[SevenNet-l3i5 (machine-learned potential)] tetragonal ZrTa3C4 in No. 139: E_f = -0.7 eV/atom
[r2SCAN meta-GGA] In4Co4BiSb3 in P-43m, -1% uniaxial strain along [110] (remark: without LO-TO splitting): highest-frequency Γ mode without LO–TO splitting = 197 cm^-1
[HSE06 hybrid DFT] triclinic Cd2SiSeS3 in No. 1: electron effective mass m* = 0.24 m_e
[PET-OMAD-S (machine-learned potential)] SiGe in I212121: B0 = 76 GPa
[DFT (PBEsol)] cubic MgMo2O4 in No. 227, at 6 GPa: mean density of states in a window of roughly ±0.4 eV centred on EF = 0.450 states/eV per atom
[TASK] trigonal Li2SrCaAs2 in No. 164: electron effective mass m* = 0.50 m_e
[MACE-MPA-0 (machine-learned potential)] cubic MgYNiCu in No. 216 (remark: without LO-TO splitting): highest-frequency Γ mode without LO–TO splitting = 208 cm^-1
[vdW-DF3-opt1] tetragonal IrRhIn2 in No. 123: atomic volume = 17 Å³ per atom
[HISS+SOC] tetragonal Ag2ZnBr4 in No. 82: B0 = 11 GPa
[MACE-MPA-0+D3(BJ) (machine-learned potential)] orthorhombic Mg2CdZnO4 in No. 47: atomic volume = 11 Å³ per atom
[HSE12s+SOC] Y6N3S2O in C2/m, on the lattice of Sc6N3S2O: mean density of states in a window of roughly ±0.4 eV centred on EF = 0.195 states/eV per atom
[PET-MAD-S 1.6+D3(BJ) (machine-learned potential)] tetragonal AgCuCdGeS4 in No. 82: atomic volume = 21 Å³ per atom
[HSE06 hybrid DFT] monoclinic K2Ag2ThS4 in No. 12: computed Eg = 2.4 eV
[r2SCAN meta-GGA] rhombohedral HgCd5S4Te2 in No. 146: E_f = -0.6 eV/atom
[r2SCAN meta-GGA] orthorhombic Cs2PdTe2 in No. 71: computed Eg^dir = 1.505 eV
[r2SCAN+D3(BJ)-ATM] YZnIn2 in C2/m: atomic volume = 22 Å³ per atom